Computed values

transition-state theory on CCSD(T)//PBE0-D3(BJ) run on gas-phase reaction ZrI4 + HF → ZrFI3 + HI (remark: not checked against measurements; the barrier from the reactants' complex may be much higher) finished: log10 of the rate per molecule in s⁻¹ at a co-reactant partial pressure of 100 Pa and 200 °C = 1.4, log10 of the rate per molecule in s⁻¹ at a co-reactant partial pressure of 100 Pa and 300 °C = 1.8, log10 of the rate per molecule in s⁻¹ at a co-reactant partial pressure of 100 Pa and 400 °C = 2.1
PBEsol ΔSCF on r2SCAN+rVV10 geometries run on clean α-Al2O3(0001), surface Al atom (bonded to 5 O; 1.5 Å below the adsorbate-free surface's top heavy atom) beside reacted BCl3 (split into BCl2 (on Al and O) and Cl (on Al)), coverage 0.73 per nm² (remark: its lab check passed, but had no case like this; its calibration, in a metal, may not carry over; other products may be lower) finished: Al 2p3/2 core-level binding energy (CLBE, from the surface's pre-adsorption vacuum level, aligned to one measured peak) = 78.78 eV
r2SCAN+rVV10 run on Si(111):Cl, one Cl on each top Si atom, after substituting F for 7.8 Cl per nm², reaction Cl(surface) + HF(g) → F(surface) + HCl(g), 1.15 nm² cell (remark: this method missed its lab check on metals) finished: mean reaction energy between zero coverage and this coverage = -0.16 eV, average reaction energy from 5.2 per nm² to this coverage = -0.15 eV
DFT-r2SCAN run on Ga2O3 in the amorphous phase, O atom (bonded to 3 Ga; 3.80 Å from the defect) at an O vacancy (charge 0; the missing O was bonded to 3 Ga; nearest metals Ga at 1.4 Å, Ga at 1.5 Å, Ga at 2.3 Å, Ga at 3.2 Å and Ga at 3.6 Å) (remark: such values missed their lab check; a learned potential made the glass) finished: electric quadrupole coupling constant C_Q of the O-17 nucleus = 5.49 MHz, electric-field-gradient (EFG) asymmetry η = 0.29
PBEsol on r2SCAN geometries run on AlAs (space group F-43m), Zr on Al's site at the antiphase boundary on (110), after sliding sideways from the ideal structure, charge +1 (remark: not checked against measurements) finished: segregation energy at the site closest to the fault plane (negative = bound) = 0.154 eV, minimum segregation energy among sites near the fault, negative if attractive = -0.123 eV
r2SCAN+rVV10 run on tetragonal HfO2:Al,Ta (P42/nmc, 12.5% Al and 12.5% Ta relative to all cations), stress-free, one quasi-random Hf24Al4Ta4O64 cell (remark: the tetragonal cell is distorted, and is tetragonal only on average) finished: V/N_cation = 32.77 Å³
harmonic transition-state theory on rev-vdW-DF2 run on reaction MoCl5* + B* → MoCl4* + BCl* on Mo(110) precovered with 23.2 B per nm², 1.12 nm² cell (remark: this method missed its lab check on clean surfaces' barriers; the barrier may be too low, as DFT didn't follow the whole path; DFT didn't follow the whole path) finished: log10 of the forward rate constant in site⁻¹ s⁻¹ at 200 °C and unit coverages = 8.4, log10 of the forward rate constant in site⁻¹ s⁻¹ at 300 °C and unit coverages = 9.1, log10 of the forward rate constant in site⁻¹ s⁻¹ at 400 °C and unit coverages = 9.6
PBE0-D3(BJ)/SMD//B3LYP-D4 run on OH⁻-induced splitting of the Si–N bond of the water-solvated silicon nitride cluster Si(NH2)3-NHSi(NH2)3, 3 further explicit waters, etchant at 1 mol/L, associative path (remark: this method missed its lab check) finished: Gibbs energy of the fourth transition state relative to the separated reactants (Si-N breaks and 2 H transfers, 25 °C) = 60.5 kJ/mol, relative free energy of the product complex (PC) at 25 °C, with the sum of the isolated reactants set to zero = -22.5 kJ mol⁻¹
DFT-PBEsol run on (Gd, Nb):ZrO2, antipolar orthorhombic Pbca, Gd/(all cations) = 3.12%, Nb/(all cations) = 3.12%, stress-free, one quasi-random Zr30GdNbO64 cell (remark: not checked against measurements) finished: E − E_Pca2_1 = -11.5 meV per formula unit
B2GP-PLYP-D3(BJ)//ωB97X-D3(BJ) run on the gas-phase dissociative electron attachment e⁻ + SiMe2F2 → SiMeF2⁻ + CH3 (remark: not checked against measurements) finished: thermochemical threshold at 0 K = 2.58 eV
ωB97M-V/SMD//B3LYP-D4 run on aqueous-phase Si-Si bond-breaking reaction of HF with Si(GeH3)2(OH)-SiH3 (a model compound for SiGe), 3 further explicit waters, etchant at 1 mol/L, associative path (remark: this method missed its lab check) finished: ΔEel(separated reactants → reactant complex) = -34.4 kJ mol⁻¹, relative electronic energy of TS1 (Si–F formation and 2 H transfers, separated reactants taken as zero) = 1.8 kJ mol⁻¹, Eel(adduct intermediate) − Eel(separated reactants) = -6.4 kJ mol⁻¹, electronic energy of the second transition state relative to the separated reactants (Si-Si breaks and 2 H transfers) = 38.6 kJ/mol, product complex (PC) electronic energy relative to infinitely separated reactants = -136.1 kJ mol⁻¹
LAK on r2SCAN geometries run on low-density a-InGaZnO4 (ρ = 5.53 g/cm³), Ga atom (bonded to 4 O; 3.08 Å from the defect) at interstitial H (charge -1; as H on metal; nearest metals Zn at 1.6 Å, Zn at 2.0 Å, Zn at 2.6 Å, Ga at 3.1 Å and Ga at 3.2 Å) (remark: such values missed their lab check; a learned potential made the glass; usually not the lowest form at this charge) finished: ⁷¹Ga QCC (C_Q) = -18.9 MHz